First-principles data

- triclinic K2CdPu3O12 (P-1): r²SCAN+U cell volume per atom 16.8 A^3/atom